orthorhombic zinc silicon nitride, uniaxial strain ∥ [010]: +3% by PBE => longest distance from Si to its first shell of neighbours 1.773 Å, mean transverse strain -0.745 %
monoclinic TiGeSiO6 (space group P2, monoclinic), biaxially strained by -2% in the (001) plane by r2SCAN => longest distance from Si to its first shell of neighbours 1.616 Å, strain normal to the (001) plane 2.319 %
monoclinic ordered YAlGe0.5Si0.5 (space group C2/m, monoclinic), biaxially strained by +1.5% in the (100) plane by PBE => longest distance from Si to its first shell of neighbours 3.068 Å, strain normal to the (100) plane -0.531 %
orthorhombic PdNiGeSi (space group Pmn2_1, orthorhombic) by PBE => longest distance from Si to its first shell of neighbours 2.827 Å
monoclinic W3Ge2Si4 (space group Cm, monoclinic), 8 GPa by r2SCAN => longest distance from Si to its first shell of neighbours 2.674 Å, change in volume -3.360 %
monoclinic TiTaSi2 (space group Pm, monoclinic), 5 GPa by r2SCAN => longest distance from Si to its first shell of neighbours 2.923 Å, change in volume -3.060 %
Sn2GeSiO8 (space group Pmmm), +0.8% uniaxial strain along [100] by PBE => longest distance from Si to its first shell of neighbours 1.951 Å, mean transverse strain -0.297 %
orthorhombic tridymite (silica) (space group C222_1, orthorhombic), uniaxial strain ∥ [010]: -4.5% by PBE => longest distance from Si to its first shell of neighbours 1.627 Å, mean transverse strain 1.524 %